{"compound": "Lu6Mn23", "space_group": "Fm-3m", "method": "r²SCAN", "distance between nearest manganese atoms [Å]": 2.57, "shortest Lu–Mn bond length [Å]": 3.08}
{"compound": "Mo2CoRh5", "space_group": "Amm2", "method": "r²SCAN", "shortest Mo–Rh bond length [Å]": 2.63, "shortest Co–Rh bond length [Å]": 2.65, "distance between nearest rhodium atoms [Å]": 2.66}
{"compound": "CsTlSnCl4", "space_group": "I4mm", "method": "r2SCAN+rVV10", "shortest Sn–Cl bond length [Å]": 2.61, "shortest Tl–Cl bond length [Å]": 2.90, "shortest Cs–Cl bond length [Å]": 3.32}
{"compound": "Rh4Pt3", "space_group": "Imm2", "method": "r²SCAN", "distance between nearest rhodium atoms [Å]": 2.63, "shortest Rh–Pt bond length [Å]": 2.70, "distance between nearest platinum atoms [Å]": 2.73}